With r2SCAN, we obtain for Ir4CuAuZn6 [#12] a mean bond length at the Au site for 14-fold coordination of 2.791 Å and a mean bond length at the Cu site for 14-fold coordination of 2.780 Å.